Pd4CsSe2Cl4 in P-42m was studied in r²SCAN, where its enthalpy of formation equals -0.8 eV atom⁻¹.
Within r²SCAN, the (201) surface of NbZr2Si2 in P4/mbm is found to have an E_vac − EF of 4.1 eV.
Within r²SCAN, Sn2Ta9C6 in Cm (treated as non-magnetic) is found to have a theoretical energy band gap of 0.0 eV.
Within a calculation of effective masses (r2SCAN on HSE06's structure, without spin-orbit coupling), MgBe7Si8N16 in P1 is found to have a magnitude of the exchange splitting of the conduction band edge of 0.00 eV, an interband spacing to the next-higher band at the electron band edge of 0.56 eV, a minimum energy spacing between the highest and second-highest valence bands near the band edge of 0.09 eV, a hole effective mass in the lightest direction of 0.96 m_0, a hole effective mass in the heaviest direction of 34.09 m_0 and an absolute VBM offset between spin channels of 0.00 eV.